{"compound": "Gd-substituted polar orthorhombic HfO2 with Gd on 12.5% of cation sites and 3.12% of the O sites vacant to compensate it", "system": "(001) film at -2% biaxial strain, one quasi-random Hf28Gd4O62 cell, single domain, axis 1 the long one and 3 along the polarization as counted from fluorite", "method": "r2SCAN+rVV10", "remark": "not checked against measurements", "elastic stiffness C44 [GPa]": 82, "elastic stiffness C55 [GPa]": 78, "elastic stiffness C66 [GPa]": 116}
{"compound": "Pb-substituted polar orthorhombic HfO2 with Pb on 9.38% of cation sites and 4.69% of the O sites vacant to compensate it", "system": "stress-free, one quasi-random Hf29Pb3O61 cell, single domain, axis 1 the long one and 3 along the polarization as counted from fluorite", "method": "PBEsol", "remark": "not checked against measurements", "elastic stiffness C44 [GPa]": 76, "elastic stiffness C55 [GPa]": 69, "elastic stiffness C66 [GPa]": 90}